DFT results

| compound | symmetry | case | method | remark | result |
|---|---|---|---|---|---|
| Ag3Al2GaSe6 | P31m | - | PBEsol | - | conduction-band effective mass 0.07 m0 |
| Cd2Si2P3Sb | C2 | - | r2SCAN | - | hole effective mass mh* harmonically averaged over directions 0.217 m0 |
| CaB2SiO6 | R-3 | +2% biaxial strain in the (11-20) plane | HSE06 | - | computed lowest direct bandgap 7.900 eV |
| PbMg2H6 | P4/mmm | - | PBEsol | - | C13 36.74 GPa; C33 74.60 GPa; C44 14.87 GPa; Voigt-Reuss-Hill Poisson ratio ν_VRH 0.308; longitudinal wave velocity of the polycrystalline aggregate 4.317 km/s; aggregate shear-wave velocity VS 2.274 km/s |
| MgAu2ZnIn | P3m1 | - | r2SCAN | - | DOS within ~0.2 eV of EF 0.244 states/eV per atom |
| GaAlAs2 | P2/m | on the lattice of GaAlP2 | r2SCAN | - | computed lowest direct bandgap 0.273 eV |
| ReAlSn | P4/nmm | - | PET-OMAD-S (machine-learned potential) | - | lowest zone-center optical phonon frequency (negative if imaginary) 99.46 cm-1 |
| TiMoCN | R-3m | - | HISS+SOC | - | computed bandgap 0.0 eV |
| CsSrH2F | P4/mmm | - | PET-MAD-S 1.6+D3(BJ) (machine-learned potential) | - | cell volume per atom 22 Å3/atom |
| GaAl4As4Bi | I-4m2 | - | PET-OMat-S (machine-learned potential) | - | isotropic shear modulus μ (Hill approximation) 34.39 GPa; modulus of elasticity (Hill average) 85.85 GPa; C11 107.1 GPa; C12 22.29 GPa; C13 41.04 GPa; C33 88.83 GPa |
| Ga3As2Sb | P3m1 | - | r2SCAN | doubtful: two programs disagree under PBEsol | length of lattice vector c 10.11 Å |
| rock-salt BaTe | - | -1.5% biaxial strain in the (001) plane | RS-DDH | - | computed bandgap 2.5 eV |
| Cs3KTe2 | P-4m2 | - | r2SCAN | - | cell volume per atom 57 Å3/atom |
| Ca2SiSe2S2 | Cc | - | LDA | - | cell volume per atom 23 Å3/atom |
| AgInC4N4 | P-43m | at 1.5 GPa | LDA | - | cell volume per atom 23 Å3/atom |
| HfMoSn2S8 | C2/m | at 2 GPa | r2SCAN | - | cell volume per atom 22 Å3/atom |
| Ta3Ru | Fm-3m | - | r2SCAN | without LO-TO splitting | ω_max(Γ) 189 cm-1 |
| SrAg2AlGe | Imm2 | - | r2SCAN | - | formation energy per atom -0.3 eV/atom |
| Be3ZnS2Se2 | R3m | -4.5% biaxial strain in the (0001) plane, other dimensions held | TM | - | energy relative to the unstrained structure 46.40 meV per atom; average in-plane stress (σxx + σyy)/2 (tensile > 0) -10.83 GPa |
| Au2SiSe3 | Cmc2_1 | - | HSE06 | doubtful: it relaxed to a cell whose proportions differ from the given one's by over 8% | formation energy per atom -0.3 eV/atom |
| Ba2MgCd3Ge4 | C222 | +1% biaxial strain in the (001) plane | LAK | doubtful | DOS within ~0.2 eV of EF 0.277 states/eV per atom |
| AgCNS | C2/c | at 16 GPa | BLYP | - | computed lowest direct bandgap 1.983 eV |
| CdSiPBi | I2_12_12_1 | +1.2% uniaxial strain along [010] | PET-OMat-S (machine-learned potential) | - | lowest zone-center optical phonon frequency (negative if imaginary) 30.13 cm-1 |
| LiCaZrAu | F-43m | - | AM05+SOC | - | formation energy per atom -0.1 eV/atom |
| Ga2Al2P3N | P3m1 | - | r2SCAN | without LO-TO splitting | ω_max(Γ) 702 cm-1 |
| RhSn | P6_3/mmc | - | LDA | - | lowest zone-center optical phonon frequency (negative if imaginary) 149.7 cm-1 |
| K2YO6Br | Fm-3m | - | BLYP | - | lowest zone-center optical phonon frequency (negative if imaginary) 96.37 cm-1 |
| Sr2AuP | R3m | - | PBEsol | - | conduction-band effective mass 0.36 m0 |
| Cs2LiAg3F6 | C2 | on the lattice of Cs2Na3LiF6 | HSE06+BSE | - | Eb (lowest direct exciton) 1.159 eV |
| BaHSBr | P63mc | - | LDA | - | cell volume per atom 27 Å3/atom |
| Na2TlBiIBr5 | P1 | - | PET-OMat-S (machine-learned potential) | - | aggregate shear-wave velocity VS 1.031 km/s; ΘD (elastic) 103.5 K |
| Al3PAs2 | P3m1 | - | rSCAN | doubtful: it includes the strain energy of another functional's geometry | formation energy per atom -0.7 eV/atom |